Computed values

Crystal	Space group	Case	Theory	Remark	Result
Al4TiO8 (71-1) surface	C2/m	top layer AlO2 (out of Al4TiO8), then Al3TiO6 (out of Al4TiO8) and Al4TiO8, from the bulk band edges	HSE	-	EA 4.39 eV
CeAu2In (100) surface	Fm-3m	top layer 2 Au, then CeIn	r²SCAN	-	work function 4.54 eV
MgHg2S3	Cmc21	-	r²SCAN+rVV10	-	formation energy from the elements -0.67 eV atom⁻¹
wurtz-kesterite Li2ZnSnSe4	-	Al_Zn defect	r²SCAN with HSE06 band edges	-	unpaired electron number in the q = +1 state 0.00; unpaired electron number in the q = 0 state 1; unpaired electron number in the q = -1 state 0.00
Rb2Na3ReO6	C2/m	Mg on Na's site, site 4h at 0 0.17 0.5, in the growth that favours it most	r²SCAN with HSE06 band edges	further charges may be stable	energy of formation for net charge +1 with the electron chemical potential at the VBM -1.68 eV; energy of formation for net charge 0 with the electron chemical potential at the VBM 0.84 eV
RuAl2 (101) surface	I4/mmm	top layer Al, then Ru	r²SCAN	-	scalar surface stress ½ Tr f (positive if tensile) 2.3 N/m
BaSiF6	R-3m	F vacancy, in the growth that favours it most	r²SCAN with HSE06 band edges	-	formation energy with the Fermi level at midgap 0.46 eV
HgSnS (10-1) surface	P21/m	top layer Sn, then S	r²SCAN+rVV10	-	specific surface energy 0.23 J/m^2
NiRh4Al3 (101) surface	P4/mmm	top layer half a layer of Al, then 2 Rh	r²SCAN	-	specific surface energy 2.64 J/m^2
lithium orthogermanate	Cmcm	Eu_Li defect, site 8g at 0.15 0.27 0.25	r²SCAN with HSE06 band edges	-	zero-phonon line energy E_ZPL for capture of an electron by the defect with charge +2 3.85 eV; reorganisation energy λ for electron capture by a centre of charge +2 0.95 eV; average vibrational quantum for electron capture by a centre of charge +2 72 meV; S (Huang–Rhys, lower bound) for e⁻ capture at q = +2 13.1; configuration-coordinate crossing-point barrier for electron capture by the +2 charge state 2.21 eV; peak emission energy Eem for electron capture at charge +2 (if radiative) 2.90 eV
chalcopyrite MgSnAs2	-	self-trapped electron polaron	r²SCAN+rVV10	no self-trapped carrier was found	energy gain of the trapped state over the delocalized state 0.00 eV
pyrite-type zinc diselenide (110) surface	Pa-3	top layer Se, then Zn (out of Zn2Se2) and Se, from the bulk band edges	HSE	-	ionization potential (IP) 5.68 eV